When BaCa2Zn2CdIn (R3m) is calculated with PET-OMAD-S (machine-learned potential), the B<sub>0</sub> is 30 GPa. When Pd3Sb (Pm-3m) is calculated with PET-OMat-S (machine-learned potential), the B<sub>0</sub> is 142 GPa. We ran HSE on cubic sodium metatantalate and found that its B<sub>0</sub> is 217 GPa. We ran r2SCAN+D3(BJ) on rhombohedral germanium monophosphide (GeP) (R-3m, rhombohedral) and found that its B<sub>0</sub> is 42 GPa. We ran MACE-MPA-0 (machine-learned potential) on tetragonal CsAg<sub>2</sub>OCl (P4/mmm, tetragonal) (remark: doubtful: it relaxed to a cell whose proportions differ from the given one's by over 8%) and found that its B<sub>0</sub> is 20 GPa. We ran PET-OMAD-S (machine-learned potential) on tetragonal Ta<sub>6</sub>CuAu (P4/mmm, tetragonal) and found that its B<sub>0</sub> is 185 GPa. When tetragonal Au<sub>3</sub>Cu<sub>4</sub>Si (P4/mmm, tetragonal) is calculated with PET-OMat-S (machine-learned potential), the B<sub>0</sub> is 131 GPa. We ran PET-OMAD-S (machine-learned potential) on rhombohedral WMo<sub>2</sub>Si<sub>2</sub>C<sub>5</sub> (R3m, rhombohedral) and found that its B<sub>0</sub> is 225 GPa. We ran GGA-PBEsol on trigonal Pb<sub>3</sub>SeTe<sub>2</sub> (P-3m1, trigonal) and found that its B<sub>0</sub> is 48 GPa. When orthorhombic ZrCoNi (Cmcm, orthorhombic) (with the lattice vectors of TaCoNi) is calculated with r²SCAN, the B<sub>0</sub> is 262 GPa. We ran GGA-PBEsol on tetragonal Mg<sub>2</sub>NaAlTe<sub>4</sub> (I-42m, tetragonal) and found that its B<sub>0</sub> is 31 GPa. We ran r²SCAN on tetragonal Tl<sub>2</sub>MnSiTe<sub>4</sub> (I-42m, tetragonal) and found that its B<sub>0</sub> is 24 GPa. When cubic elemental lithium (Li) (Im-3m, cubic) is calculated with MACE-MPA-0 (machine-learned potential), the B<sub>0</sub> is 17 GPa. As measured, it has a bulk modulus of 11.6 GPa (isothermal). We ran MACE-MPA-0 (machine-learned potential) on orthorhombic In<sub>3</sub>GaP<sub>3</sub>Sb (Amm2, orthorhombic) and found that its B<sub>0</sub> is 62 GPa. When tetragonal Ba<sub>2</sub>Cd<sub>2</sub>Sb<sub>2</sub>O (I4/mmm, tetragonal) is calculated with SevenNet-l3i5 (machine-learned potential), the B<sub>0</sub> is 36 GPa. We ran HSE on tetragonal V<sub>2</sub>Al (I4/mmm, tetragonal) and found that its B<sub>0</sub> is 166 GPa.